amorphous In-Ga-Zn oxide (In:Ga:Zn = 2:1:2), O atom (of a hydroxyl; neighbours Ga at 1.96 Å (which has 5 O), In at 2.25 Å (6 O), In at 2.43 Å (5 O); H at 0.991 Å; 0.99 Å from the defect) at interstitial H (charge -1; as a hydroxyl; nearest metals Ga at 2.3 Å, In at 2.4 Å, In at 2.6 Å, Zn at 2.7 Å and In at 2.9 Å) by r2SCAN meta-GGA (remark: not checked against measurements; a learned potential made the glass; metals trap two of the electrons, and in HSE06 such forms are almost never as stable as charge +1; without the cell's charged background, about 0.2 eV higher per unit of positive charge; with the core hole its sign may differ) -> O 1s binding energy shift without final-state effects, relative to the O average in the defect-free film 0.62 eV, initial-state ΔBE(O 1s) vs. the same atom without the defect 1.07 eV
Hf-doped InGaZnO4 (R3m, 11.1% of Ga sites substituted, 1.4×10²¹ cm⁻³), layered Ga/Zn ordering, periodically repeated neutral impurities, r2SCAN lattice of the pure host crystal, spin-orbit coupling not included by TASK on r2SCAN geometries (remark: the same calculation in HSE06 missed its lab check) -> calculated Δ(E_C − E_V) of the pristine host with the same density n of jellium-compensated electrons -0.034 eV, absorption-edge blueshift for the pristine host with as many added electrons and a uniform compensating background 1.243 eV, electron optical effective mass (undoped host, same electron concentration, jellium background) 0.473 mₑ, unscreened ω_p of the jellium-compensated pristine host at equal electron concentration 1.99 eV
reaction ScCp3* → ScCp2* + (Cp)* on Al/Sc-terminated Al3Sc(111) by harmonic transition-state theory on r2SCAN+rVV10//rev-vdW-DF2 (remark: the same calculation in rev-vdW-DF2 missed its lab check on barriers; no saddle, as the path falls straight to the products) -> decadic logarithm of the forward rate coefficient in s⁻¹ at 200 °C 11.3, decadic logarithm of the forward rate coefficient in s⁻¹ at 300 °C 11.4, decadic logarithm of the forward rate coefficient in s⁻¹ at 400 °C 11.5, base-10 logarithm of the per-site reverse rate constant in s⁻¹ at 300 °C and unit coverages 3.8, log10 of the reactive sticking probability at 300 °C 0.0
monoclinic HfO2, point defect W_i, charge +3, spin 1/2, about C1 symmetry, nucleus: O with 1 W at 2.03 Å and 3 Hf at 2.14 to 2.22 Å, 2.03 Å from the atom with the most spin by HSE06 hybrid DFT -> oxygen-17 hyperfine interaction tensor eigenvalue closest to zero 2.90 MHz, intermediate-magnitude principal value of the ¹⁷O hyperfine tensor 6.16 MHz, largest-magnitude principal value of the ¹⁷O hyperfine tensor -9.13 MHz, core spin-polarisation contribution to A_iso(¹⁷O) 1.69 MHz
gas-phase reaction CuCp(PEt3) → CuCp + PEt3 by PBE0-D3(BJ) (remark: this method missed its lab check) -> ΔH_diss(298 K) of the bond 233.5 kJ mol⁻¹, reaction entropy at 298 K and 1 bar 152 J/(mol K)
gas-phase oxidative-addition pathway from Co(CO)2(NO) + CH3OH to CoH(CH3O)(CO)2(NO) by ωB97M-V//ωB97X-D3(BJ) (remark: this method missed its lab check on activation energies; spin-contaminated) -> enthalpy of the singlet transition state relative to the separated reactants at 298 K 135.1 kJ mol⁻¹
non-crystalline InGaZnO4 carrying 6.9 OH per nm² of surface, surface O atom (bonded to 3 Ga; 4.1 Å below the adsorbate-free surface's top heavy atom) beside intact adsorbed AlCl3, coverage = 0.86/nm2 by HSE06 ΔSCF on r2SCAN+rVV10 geometries (remark: its lab check passed, but had no case like this; one small patch, and a learned potential made the glass; the surface is metastable, as it has a lower form; a bond of the surface opens) -> O 1s binding energy (referenced to the vacuum level of the adsorbate-free surface, calibrated to one measured line) 535.66 eV, O 1s CLS relative to the substrate component 1.12 eV
gas-phase DEA reaction MnOCl2 + e⁻ → MnCl2 + O⁻ by CCSD(T)//ωB97X-D3(BJ) (remark: not checked against measurements; some of this molecule's thresholds have a large triples correction; spin-contaminated) -> 0 K thermochemical threshold energy 1.00 eV
NiSi (nickel silicide) [Pnma], (011) surface, outer planes as cut: Ni2/Si2/Si2/Ni2 at depths of 0.0/0.8/1.7/2.5 Å, axes: 5.2 × 3.4 × 5.6 Å by RPBE//rev-vdW-DF2 (remark: not checked against measurements) -> surface formation energy 2.1 J/m2
GaN (gallium nitride), point defect Fe_Ga, neutral defect with 5 unpaired electrons by HSE06 hybrid DFT -> nearest-neighbor Fe–N distance (4 N atoms) 1.97 angstrom, longitudinal force constant Φ_L(Fe–N) for the 4 N atoms nearest to Fe 8.2 eV/Å²
reaction Ti(N(CH3)2)N* → TiN* + N(CH3)2* on N/Ti-terminated TiN(100) by harmonic transition-state theory on rev-vdW-DF2 (remark: this method missed its lab check on barriers) -> decadic logarithm of the forward rate coefficient in s⁻¹ at 200 °C -6.6, decadic logarithm of the forward rate coefficient in s⁻¹ at 300 °C -3.2, decadic logarithm of the forward rate coefficient in s⁻¹ at 400 °C -0.8, base-10 logarithm of the per-site reverse rate constant in s⁻¹ at 300 °C and unit coverages 6.9
beta-Si3N4, point defect As_Si, spin magnetic moments of 1 and 0 μB in charge states -4 and -5, respectively by r2SCAN meta-GGA (remark: it has rearranged away from the named sites; one charge is never the lowest (negative U); an unsure charge correction; such values missed their lab check) -> Franck–Condon relaxation energy in charge state -4 after a vertical transition from charge state -5 0.86 eV, Huang–Rhys factor for lattice relaxation after the charge-state change -5 → -4, evaluated in charge state -4 22, effective harmonic phonon energy of the q = -4 potential energy curve in the -4/-5 configuration coordinate diagram 32 meV, Franck–Condon relaxation energy in charge state -5 after a vertical transition from charge state -4 1.24 eV, Huang–Rhys factor for lattice relaxation after the charge-state change -4 → -5, evaluated in charge state -5 24, effective harmonic phonon energy of the q = -5 potential energy curve in the -4/-5 configuration coordinate diagram 46 meV
ordered InAs0.25P0.75 [P-43m], point defect B_P, ordered alloy by r2SCAN+rVV10 with HSE06 band edges -> ε(-1/-2) − E_v 0.59 eV, E_c − ε(-1/-2) 0.56 eV
non-crystalline Al2O3 with 7.2 surface OH groups per square nanometer, reaction O-H* + Mo(MeCp)(CO)2(NO) → O-Mo(CO)2(NO)* + MeCpH (Mo(MeCp)(CO)2(NO) = dicarbonyl(methylcyclopentadienyl)(nitrosyl)molybdenum) at a full inhibitor layer of acetic acid (bound by AcOH + OH* → C2H3O2* + H2O; 5.4 per nm²), less one molecule per cell,, 1.11 nm² surface unit cell, gas-phase pressure of 10 Pa by transition-state theory on optB88-vdW//r2SCAN+rVV10 (remark: not checked against measurements; a higher saddle may lie on the way; an unconfirmed saddle; one patch of a glass that a learned potential made; the reference layer relaxed to a lower form; the slab has a lower form; with estimated vibrations) -> base-10 logarithm of the per-site net rate in s⁻¹ at 150 °C, assuming no competing reactions -22.7, base-10 logarithm of the per-site net rate in s⁻¹ at 250 °C, assuming no competing reactions -18.8, base-10 logarithm of the per-site net rate in s⁻¹ at 350 °C, assuming no competing reactions -16.1
zinc-blende Ge0.5Si0.5 [F-43m], point defect Pd_i by r2SCAN meta-GGA -> Bader charge on Pd for defect charge state q = 0 -0.45 e
a-GaZnO (Ga:Zn = 1:2), O atom (bonded to 1 Ga and 3 Zn; 2.91 Å from the defect) at interstitial H (charge +1; as a hydroxyl; nearest metals Zn at 2.5 Å, Zn at 2.5 Å, Zn at 2.7 Å, Zn at 2.9 Å and Zn at 3.2 Å) by HSE06 on r2SCAN geometries (remark: such values missed their lab check; a learned potential made the glass; includes a lasting rearrangement of the glass) -> oxygen-17 quadrupolar coupling C_Q 2.08 MHz